Computed values

r2SCAN ΔSCF on r2SCAN+rVV10 geometries predicts that a C atom (in C8H14HfNO; bonded to 3 H and O) of the adsorbed product of the step O-Hf(C5H5)(NMe2)2* + MeOH → O-Hf(C5H5)(NMe2)(OMe)* + HNMe2 (earlier: HfCp(NMe2)3 binds at O-H and loses NMe2 as HNMe2) on hydroxylated α-cristobalite SiO₂(101) (single silanols, 4.9 OH/nm²) (adsorbed at an areal density of 0.61/nm²) (remark: its lab check passed, but had no case like this; the product may have lower forms) has a core-level C 1s binding energy (from the vacuum level of the adsorbate-free surface, calibrated to one measured line) of 291.98 eV.

PBEsol ΔSCF on r2SCAN+rVV10 geometries gives a C atom (bonded to 4 C) of intact adsorbed tBuCOOH on Ru(0001) (clean surface) (adsorbed at an areal density of 0.99/nm²) (remark: its lab check passed, but had no case like this; the hole is probably overscreened in this small cell; a charge-transfer final state, so the main line may lie higher) a core-level C 1s binding energy (from the Fermi level, calibrated to one measured line) of 285.82 eV.

r2SCAN ΔSCF on r2SCAN+rVV10 geometries predicts that a C atom (in C2H3O2; bonded to 2 O and C) of reacted acetic acid (split into C2H3O2 (on Hf) and H (on O)) on clean (1̄11) face of HfO₂ in the monoclinic phase (adsorbed at an areal density of 0.76/nm²) (remark: its lab check passed, but had no case like this; other products may be lower; less sure, as electrons probably drifted into a level that the hole pulls down) has a core-level C 1s binding energy (from the vacuum level of the adsorbate-free surface, calibrated to one measured line) of 293.99 eV.